First-principles data

LAK ΔSCF on r²SCAN geometries gives an O atom (bonded to 3 Hf at 2.09 to 2.15 Å; 1.9 Å from the defect's centre; 4.3 Å into the amorphous HfO2 from the electrode's outer plane) at an O vacancy (3.8 Å into the amorphous HfO2 from the electrode's outer plane) in a stack of a-HfO$_2$ between two TaN(001) contacts (4.8 extra O/nm²) (remark: atoms' shifts narrowly missed their lab check; one small model of the interface; the stack has a lower, rebuilt form; the oxide's binding energies are probably too high) a core-level O 1s binding energy (from the Fermi level, calibrated to one measured line) of 531.83 eV.
HSE06 ΔSCF on r²SCAN+rVV10 geometries predicts that a surface O atom (bonded to H and Si; 3.3 Å below the surface's top heavy atom; one of 4 alike) of (101) face of alpha-cristobalite SiO$_2$ with 2.4 O-bound trimethylsilyl groups and 2.4 OH groups per square nanometre (remark: its lab check passed, but had no case like this; one of several forms of this termination) has a core-level O 1s binding energy (from the vacuum level, calibrated to one measured line) of 537.73 eV and a core-level O 1s binding-energy shift (relative to the substrate's own line) of 0.50 eV.
HSE06 ΔSCF on r²SCAN+rVV10 geometries predicts that a surface O atom (bonded to H, and to C of the adsorbate; donating an H bond to O; 1.2 Å above the adsorbate-free surface's top heavy atom) beside reacted CO2 (turned into CHO3 (with OH from the slab, on In and Zn)) on OH-terminated amorphous InGaZnO$_4$ (6.9 OH nm⁻²) (at a coverage of 0.86/nm²) (remark: its lab check passed, but had no case like this; one small patch, and a learned potential made the glass; the surface is metastable, as it has a lower form; other products may be lower) has a core-level O 1s binding energy (from the vacuum level of the adsorbate-free surface, calibrated to one measured line) of 538.23 eV and a core-level O 1s binding-energy shift (relative to the substrate's own line) of 3.70 eV.
r²SCAN ΔSCF on r²SCAN+rVV10 geometries gives an O atom (in CO; bonded to C) of reacted CoCp(CO)2 (split into C5H5Co (on Si and Ti), CO (on Ti) and CO (on Si and Ti)) on clean (001) face of TiSi$_2$ in the C54 structure (at a coverage of 0.64/nm²) (remark: its lab check passed, but had no case like this; the thin slab distorts; the surface is metastable, as it has a lower form; other products may be lower) a core-level O 1s binding energy (from the Fermi level, calibrated to one measured line) of 532.21 eV.
PBEsol ΔSCF on r²SCAN+rVV10 geometries predicts that a surface O atom (bonded to 3 Zn, and to Zn of the adsorbate; level with the adsorbate-free surface's top heavy atom) beside the adsorbed product of the step O-ZnEt* + O3 → O-Zn(CH2CH2-OOOH)* (earlier: ZnEt2 binds at O-H and loses Et as C2H6) on (0001)-oriented wurtzite-phase ZnO, surface-hydroxylated to 5.6 bridging OH groups/nm² (at a coverage of 0.92/nm²) (remark: its lab check passed, but had no case like this; the slab has an unscreened polarization field; the slab's own field lowers the top's lines by roughly 0.2 eV against the substrate's; the product may have lower forms) has a core-level O 1s binding energy (from the vacuum level of the adsorbate-free surface, calibrated to one measured line) of 532.91 eV and a core-level O 1s binding-energy shift (relative to the substrate's own line) of -0.61 eV.
LAK ΔSCF on r²SCAN geometries gives an O atom (bonded to 3 Al at 1.76 to 1.82 Å; 4.9 Å into the amorphous Al2O3 from the electrode's outer plane) in a stack of pair of Mo(110) electrodes separated by amorphous Al$_2$O$_3$ (remark: atoms' shifts narrowly missed their lab check; one small model of the interface; the stack has a lower, rebuilt form; the oxide's binding energies are probably too high) a core-level O 1s binding energy (from the Fermi level, calibrated to one measured line) of 532.14 eV.
HSE06 ΔSCF on r²SCAN+rVV10 geometries predicts that a surface O atom (bonded to 3 Zr, and to Si of the adsorbate; 0.7 Å below the adsorbate-free surface's top heavy atom) beside reacted Si(nPr)Cl3 (split into C3H7Cl2Si (on O and Zr) and Cl (on Zr)) on (-111)-oriented monoclinic ZrO$_2$ after surface hydroxylation (4.5 × 10¹⁴ OH/cm² in bridging sites) (at a coverage of 0.75/nm²) (remark: its lab check passed, but had no case like this; other products may be lower) has a core-level O 1s binding energy (from the vacuum level of the adsorbate-free surface, calibrated to one measured line) of 535.63 eV and a core-level O 1s binding-energy shift (relative to the substrate's own line) of 1.00 eV.
r²SCAN ΔSCF gives the mean line of the regular O atoms 3 to 5.5 Å from the metal in the monoclinic HfO2(010) in a stack of (010)-oriented monoclinic HfO$_2$ between two (001)-oriented TiN electrodes with O added at an areal density of 7.5 nm⁻² (remark: one small model of the interface; the oxide's binding energies are probably too high) a core-level O 1s binding energy (from the Fermi level, calibrated to one measured line) of 530.64 eV.
HSE06 ΔSCF on r²SCAN+rVV10 geometries predicts that a surface O atom (bonded to H and 2 Al, and to Al of the adsorbate; 0.1 Å above the adsorbate-free surface's top heavy atom) beside the adsorbed product of the step O-H* + O-AlMeCl* → (O)2AlCl* + CH4 (earlier: AlMe2Cl monomer binds at O-H and loses Me as CH4) on surface-hydroxylated (0001) α-Al$_2$O$_3$ (areal density of bridging OH = 15.3 nm⁻²) (at a coverage of 0.73/nm²) (remark: its lab check passed, but had no case like this; the product may have lower forms) has a core-level O 1s binding energy (from the vacuum level of the adsorbate-free surface, calibrated to one measured line) of 537.22 eV and a core-level O 1s binding-energy shift (relative to the substrate's own line) of 3.07 eV.
r²SCAN ΔSCF gives an O atom (bonded to 4 Hf at 2.09 to 2.55 Å and 1 Ti at 2.42 Å; 2.4 Å into the amorphous HfO2 from the electrode's outer plane) in a stack of amorphous HfO$_2$ layer between (001)-oriented Ti$_3$AlC electrodes (remark: atoms' shifts narrowly missed their lab check; one small model of the interface; the stack's own moments are left out; the oxide's binding energies are probably too high) a core-level O 1s binding energy (from the Fermi level, calibrated to one measured line) of 532.17 eV.
HSE06 ΔSCF on r²SCAN+rVV10 geometries predicts that a surface O atom (bonded to H and Hf, and to Mo of the adsorbate; accepting an H bond from O; 0.1 Å above the adsorbate-free surface's top heavy atom) beside intact adsorbed MoO2Cl2 on hydroxylated monoclinic HfO2(-111), with 2.3 terminal OH and 2.3 bridging OH per nm² (coverage 0.76 per nm²) (remark: its lab check passed, but had no case like this) has a core-level O 1s binding energy (from the vacuum level of the adsorbate-free surface, calibrated to one measured line) of 536.83 eV and a core-level O 1s binding-energy shift (relative to the substrate's own line) of 1.64 eV.
RPBE ΔSCF on r²SCAN+rVV10 geometries predicts that a surface O atom (bonded to 3 Mo, and to Ta of the adsorbate; 0.3 Å above the adsorbate-free surface's top heavy atom) beside intact adsorbed TaCl5 on Mo(110), with half a layer of O in threefold hollows (2×1) (coverage 0.89 per nm²) (remark: its lab check passed, but had no case like this; at best metastable, as a reacted form is lower) has a core-level O 1s binding energy (from the Fermi level, calibrated to one measured line) of 531.31 eV.
HSE06 ΔSCF on r²SCAN+rVV10 geometries gives an O atom (bonded to C) of gaseous carbonyl fluoride (COF2) (isolated gas-phase molecule) a core-level O 1s binding energy (from the vacuum level, calibrated to one measured line) of 540.65 eV and a core-level O 1s binding-energy shift (relative to O bonded to 2 H in gaseous H2O) of 0.75 eV.
HSE06 ΔSCF on r²SCAN+rVV10 geometries predicts that a surface O atom (bonded to 3 Mg, and to Mg of the adsorbate; level with the adsorbate-free surface's top heavy atom) beside the adsorbed product of the step O-H* + MgCp2 → O-Mg(C5H5)* + CpH on hydroxylated MgO(111) surface with 13.1 bridging OH groups per nm² (at a coverage of 1.09/nm²) (remark: its lab check passed, but had no case like this; the product may have lower forms) has a core-level O 1s binding energy (from the vacuum level of the adsorbate-free surface, calibrated to one measured line) of 531.12 eV and a core-level O 1s binding-energy shift (relative to the substrate's own line) of -0.97 eV.
PBEsol ΔSCF on r²SCAN+rVV10 geometries predicts that a surface O atom (bonded to Ru, and to Ti of the adsorbate; 0.8 Å above the adsorbate-free surface's top heavy atom) beside intact adsorbed TiCl4 on Ru(0001)-p(2×2)-O (θ = 1/4, hcp sites) (at a coverage of 0.99/nm²) (remark: its lab check passed, but had no case like this; partly dissociated, with a bond stretched by over 18%; at best metastable, as a reacted form is lower; a bond of the surface opens) has a core-level O 1s binding energy (from the Fermi level, calibrated to one measured line) of 529.91 eV.
RPBE ΔSCF on r²SCAN+rVV10 geometries gives an O atom (bonded to H and C) of intact adsorbed acetic acid on bare (111)-oriented iridium surface (at a coverage of 0.98/nm²) a core-level O 1s binding energy (from the Fermi level, calibrated to one measured line) of 533.04 eV.